DFT results

According to rigid-ion Morse (force field), Mg4TiSnO8 (magnesium titanium tin oxide) (P-1) (biaxial ε∥ = -1%, (001) plane) has an elastic strain energy of 1.855 meV/atom and a half-trace of the in-plane stress tensor (compression negative) of -2.391 GPa. According to DFT-PBEsol, Ge5C7 (Cm) (biaxial ε∥ = -1.2%, (001) plane) (remark: doubtful) has an elastic strain energy of 2.876 meV/atom. At the PET-OMat-S (machine-learned potential) level, L10 FeNi (P4/mmm) (+1.2% uniaxial strain along [001]) shows an elastic strain energy of 0.879 meV/atom and a uniaxial normal stress (compression negative) of 2.094 GPa. According to DFT-r2SCAN, LuBiO4 (lutetium bismuth oxide) (P21/c) (uniaxially strained by -0.5% along [001]) has an elastic strain energy of 0.200 meV/atom and a uniaxial normal stress (compression negative) of -0.982 GPa. According to DFT (LDA), an atomically thin sheet of silver fluoride (AgF) (+2% in-plane biaxial strain) has an elastic strain energy of 1.311 meV/atom and an average in-plane stress σ2D (+ tensile, − compressive) of 0.786 N/m. At the GFN1-xTB (tight binding) level, Pb3MgSe4 (lead magnesium selenide) (R-3m) (uniaxially strained by +1.5% along [1-100]) shows an elastic strain energy of 1.017 meV/atom and a uniaxial normal stress (compression negative) of 0.891 GPa. At the DFT-PBEsol level, BaScRhO6 (P-31c) (-1% biaxial strain in the (0001) plane) (remark: doubtful) shows an elastic strain energy of 3.946 meV/atom and a half-trace of the in-plane stress tensor (compression negative) of -1.246 GPa. According to DFT-PBEsol, BaCuSb (P63/mmc) (+1.5% biaxial strain in the (10-10) plane, other dimensions held) has an elastic strain energy of 4.218 meV/atom and a half-trace of the in-plane stress tensor (compression negative) of 1.618 GPa.